Calculated properties

With DFT (r2SCAN), we obtain for Bi$_2$GeO$_5$ (Cmc2$_1$) an E$_{form}$ of -1.53 eV atom⁻¹.
Calculations on Sc2MgHf (P4/mmm) with DFT (r2SCAN) yield an E$_{form}$ of -0.02 eV atom⁻¹.
Calculations on BiCuO$_2$ (P2$_1$/m) with r²SCAN+rVV10 yield a net magnetization of 0.00 μB/atom.
With the study of a defect (r²SCAN, along one configuration coordinate), we obtain for cobalt on the indium site in stannite-type CuZn$_2$InS$_4$ a FWHM of the defect emission band at 300 K of 0.19 eV.
With r²SCAN+U, we obtain for Ba$_2$GdMoO$_6$ (C2/m) an E$_{form}$ of -3.04 eV atom⁻¹.
With r²SCAN+rVV10, we obtain for a ($\bar{1}$12)-oriented surface of La$_5$Te$_7$ (P$\bar{1}$) a workfunction of 3.46 eV.
With r²SCAN+rVV10, against HSE06's band edges, we obtain for interstitial P in CdIn4As4S (R3m) a donor depth below E$_c$ of 0.20 eV, an acceptor ionisation energy (E$_A$ − E$_V$) of 0.27 eV and an ionization energy of the deepest defect level, measured from the nearer band edge of 0.20 eV.
Calculations on Ag$_2$CdSiTe$_2$Se$_2$ (Fmm2) with hybrid DFT (HSE06) yield a theoretical direct gap E$_g$^dir of 1.03 eV and a theoretical band gap with SOC of 0.90 eV.
With r²SCAN+U, we obtain for quadruple perovskite SrCu$_3$Sn$_4$O$_{12}$ a rigidity modulus of 99 GPa and a tensile modulus of 254 GPa.
Calculations on ordered InSb$_{0.75}$As$_{0.25}$ (I$\bar{4}$2m) with hybrid DFT (HSE06) yield a theoretical direct gap E$_g$^dir of 0.30 eV and a theoretical band gap with SOC of 0.07 eV.
Calculations on Cu$_2$CdSnSe$_2$S$_2$ (C2) with hybrid DFT (HSE06) yield a theoretical direct gap E$_g$^dir of 0.88 eV and a theoretical band gap with SOC of 0.85 eV.
Calculations on a (01$\bar{1}$1)-oriented surface of Pt$_{17}$GeO$_{36}$ (P$\bar{3}$m1) with r²SCAN+rVV10 (remark: may be polar) yield a surface energy per unit area of 1.70 J/m².